Calculated properties

Formula & Symmetry & System & Functional & Result \\
\hline
Ge2Si & P3m1 & +3% biaxial strain parallel to (0001) & LDA & calculated band gap 0.00 eV \\
Mn5Pd & P-3m1 & - & MACE-MPA-0 (machine-learned potential) & volume 12.2 Å³/atom \\
Sc3InN4 & P-43m & +0.5% biaxial strain parallel to (111) & rev-vdW-DF2 & mean electron effective mass 0.32 m_e \\
Ag2PtH4 & I4/mmm & - & GGA-PBEsol & volume 10.5 Å³/atom \\